gaseous Hf(CF3)(OMe)3, name: trimethoxo(trifluoromethyl)hafnium by ωB97M-V//ωB97X-D3(BJ) (remark: not checked against measurements; probably too low, as the hole spreads too widely) -> vertical ionization potential 10.22 eV
gaseous BH(iPr)2, name: diisopropylborane by ωB97M-V//ωB97X-D3(BJ) -> vertical ionization potential 9.94 eV, adiabatic IE 9.04 eV
gaseous NbCl4(OtBu), name: (tert-butoxo)tetrachloroniobium by B2GP-PLYP-D3(BJ)//ωB97X-D3(BJ) (remark: not checked against measurements) -> vertical ionization potential 10.35 eV, E(neutral) − E(anion) with both at the neutral equilibrium geometry 2.19 eV, adiabatic electron affinity (EA_a) 2.56 eV, vertical detachment energy (VDE) of the anion 2.79 eV
gaseous ScH(iPr)2, name: hydridodiisopropylscandium by r²SCAN-D4//ωB97X-D3(BJ) (remark: not checked against measurements) -> vertical ionization potential 7.20 eV, adiabatic IE 6.78 eV, adiabatic electron affinity including structural rearrangement of the anion 0.46 eV, vertical detachment energy of the rearranged anion 0.89 eV